r²SCAN+D4 gives Ge5Te6(22-1) in C2/m, No. 12 a surface energy γ of 0.32 J/m².
DFT (r2SCAN) gives intermetallic BaCaMg in I4mm, No. 107 a density ρ of 2.63 g/cm3, an atomization energy per atom of 1.97 eV atom⁻¹ and a total DOS at the Fermi energy of 0.83 per eV per atom.